First-principles data

PBE gives LiBH4 [Ama2] a calculated energy gap of 5.7 eV.
r2SCAN gives AgLa2CuSe4 [P2_1] a volume of 25 Å³/atom.
HSEsol gives CsAuSb [Cmcm] a calculated minimum direct band gap of 1.78 eV and a ρ of 6.18 g/cm³.
HSE06 predicts that Zn2AlSbTe2 [Imm2] has a calculated minimum direct band gap of 2.25 eV.
r²SCAN+U gives Rb2NiFeO4 [I-4] a total magnetic moment per atom of 0.2 μB per atom.
r²SCAN+U+rVV10 gives MnPO4·6H2O [Cc] (remark: the magnetic order is undecided) a site magnetic moment (max.) of 3.41 Bohr magnetons and a μ_0M_s of 0.25 T.
G₀W₀@r²SCAN (with r²SCAN's spin-orbit coupling added) gives Li3TaO4 [Pmn21] a calculated spin-orbit-corrected G0W0 minimum direct gap of 8.23 eV and a calculated G0W0+SOC direct–fundamental gap difference of 0.26 eV.
r2SCAN predicts that ScMnGa5 [P4/mmm] has a heat of formation of -0.4 eV/atom.
r²SCAN+rVV10 predicts that Tl2MgPdF6 [I4/mmm] has a total magnetic moment per atom of 0.0 μB per atom.
r²SCAN+U predicts that LiVMoCl6 [P312] has a ρ of 2.87 g/cm³.
r²SCAN+rVV10 predicts that K3La3Sb4 [I-43d] has a heat of formation of -0.7 eV/atom.
G₀W₀@r²SCAN predicts that BaMgAsH [Pmn2_1] has a calculated smallest vertical QP gap minus fundamental QP gap (G₀W₀ without e–h interaction) of 0.31 eV.